Simulation summary

triclinic Si₅B₂O₁₃ (P1) | r2SCAN+rVV10 | static dielectric constant 3.9
trigonal MoPoO₄(TeO₃) (P3m1) | r2SCAN+D4 | volume 15.4 Å³/atom